Simulation summary

Compound	System	Theory	Remark	Result
surface reaction Ru(acac)3(ads) → Ru(acac)2(ads) + acac(ads) on Ru(0001) at an initial Al coverage of 13.2 nm⁻²	1.59 nm² cell, acac: acetylacetonate	harmonic transition-state theory on rev-vdW-DF2	this method missed its lab check on clean surfaces' barriers; the surface itself rearranges; the search may have missed a lower arrangement of the layer; DFT didn't follow the whole path; may be too fast, as any rise to the separated fragments isn't counted	log10 of the rate constant of the forward reaction in s⁻¹ at 200 °C 9.7; log10 of the rate constant of the forward reaction in s⁻¹ at 300 °C 10.3; log10 of the rate constant of the forward reaction in s⁻¹ at 400 °C 10.8; log10 of the reactive sticking probability at 300 °C 0.0
decomposition of adsorbed CH2CCHC to adsorbed CH2C and adsorbed CHC on Ir(111) with 3.9 preadsorbed O atoms per nm²	1.03 nm² cell	harmonic transition-state theory on r2SCAN+rVV10//rev-vdW-DF2	the same calculation in rev-vdW-DF2 missed its lab check on clean surfaces' barriers	log10 of the rate constant of the forward reaction in s⁻¹ at 200 °C -1.4; log10 of the rate constant of the forward reaction in s⁻¹ at 300 °C 1.3; log10 of the rate constant of the forward reaction in s⁻¹ at 400 °C 3.2; log10 kb (s⁻¹ per site, unit coverages) at 300 °C 3.8
Rh(111) surface step N2O(a) → NO(a) + N(a) (1.9 MeCp/nm² preadsorbed)	1.57 nm² cell	harmonic transition-state theory on r2SCAN+rVV10//rev-vdW-DF2	the same calculation in rev-vdW-DF2 missed its lab check on clean surfaces' barriers; the slab's lower magnetic state isn't used	log10 of the rate constant of the forward reaction in s⁻¹ at 200 °C 9.4; log10 of the rate constant of the forward reaction in s⁻¹ at 300 °C 9.9; log10 of the rate constant of the forward reaction in s⁻¹ at 400 °C 10.3; log10 kb (s⁻¹ per site, unit coverages) at 300 °C -6.1; base-10 logarithm of the reaction probability per incident gas molecule at 300 °C, if not blocked by the layer 0.0
surface reaction SiH4_ads → SiH3_ads + H_ads on Mo(321) with 7.2 × 10¹⁴ cm⁻² of preadsorbed Cl	1.11 nm² cell	harmonic transition-state theory on optB88-vdW//rev-vdW-DF2	the same calculation in rev-vdW-DF2 missed its lab check on clean surfaces' barriers; an adsorbed state may be short-lived; it may split as it lands	log10 of the rate constant of the forward reaction in s⁻¹ at 200 °C 13.0; log10 of the rate constant of the forward reaction in s⁻¹ at 300 °C 13.1; log10 of the rate constant of the forward reaction in s⁻¹ at 400 °C 13.1
the reaction SiH3CH3* → CH3* + SiH3* on Si-terminated CoSi2(111) precovered with 16.1 Si per nm²	1.12 nm² cell	harmonic transition-state theory on RPBE//rev-vdW-DF2	the reactant is unbound in this method, so this means little	log10 of the rate constant of the forward reaction in s⁻¹ at 200 °C -7.1; log10 of the rate constant of the forward reaction in s⁻¹ at 300 °C -4.0; log10 of the rate constant of the forward reaction in s⁻¹ at 400 °C -1.8
the reaction Si3H8* → SiH3SiH2SiH2* + H* on Si-terminated C54-TiSi2(111) precovered with 3.7 N(CH3)2 per nm²	1.36 nm² cell	harmonic transition-state theory on optB88-vdW//rev-vdW-DF2	the same calculation in rev-vdW-DF2 missed its lab check on clean surfaces' barriers; an adsorbed state may be short-lived; it may split as it lands; the surface itself rearranges; the layer rearranges into a higher form than its reference, and a lower one may exist	log10 of the rate constant of the forward reaction in s⁻¹ at 200 °C -0.5; log10 of the rate constant of the forward reaction in s⁻¹ at 300 °C 1.4; log10 of the rate constant of the forward reaction in s⁻¹ at 400 °C 2.7
reaction AlCl3* → AlCl2* + Cl* on Al-terminated θ-CuAl2(001) precovered with 2.2 hfac per nm²	1.83 nm² cell, hfac: hexafluoroacetylacetonate	harmonic transition-state theory on RPBE//rev-vdW-DF2	the layer rearranges into a lower form than its reference; the surface itself rearranges; counts from the reactant's rearranged layer; the search may have missed a lower arrangement of the layer; may be too fast, as any rise to the separated fragments isn't counted; the reactant is unbound in this method, so this means little	log10 of the rate constant of the forward reaction in s⁻¹ at 200 °C 7.3; log10 of the rate constant of the forward reaction in s⁻¹ at 300 °C 8.2; log10 of the rate constant of the forward reaction in s⁻¹ at 400 °C 8.9